Simulation summary

compound; symmetry; system; method; remark; defect formation enthalpy ΔHf [eV]
Cd₂Zn₄S₅Se; Cm, No. 8; neutral selenium antisite on the sulfur site (site 4 of 5), vs. pure elements, 36 atoms/cell; HSE06; -; 0.12
CrOF3; P41; neutral F vacancy (site 2 of 3), 40-atom cell, from the pure elements; r2SCAN; -; 3.05
Ga₃B₃NAs₅; P2, No. 3; neutral nitrogen interstitial, vs. pure elements, 24 atoms/cell; PET-OMAD-S (machine-learned potential); -; 0.38
CrPt2; Fmmm; neutral B interstitial, 36-atom cell, Cr-rich; MACE-MPA-0 (machine-learned potential); -; 0.58
Ti₅Pt₃; P-4m2, No. 115; neutral vacant platinum site (14-fold site), supercell size: 32 atoms, chemical potential limit: Pt-rich; HSE06; doubtful: it includes the strain energy of another functional's geometry; 4.59
WCr₂BiO₈; Cmmm, No. 65; neutral vacant oxygen site (next to 2 Cr), vs. pure elements, 24 atoms/cell; r2SCAN; doubtful: it includes the strain energy of another functional's geometry; 1.93
Au4AgCu2Sn5; P3m1; neutral Cu vacancy (next to 3 Ag, 2 Au and 3 Sn), 36-atom cell, from the pure elements; PBEsol; -; 0.32
Ba2MnS3; Pnma; neutral H interstitial, 48-atom cell, from the pure elements; PBEsol; not the ground state; 1.23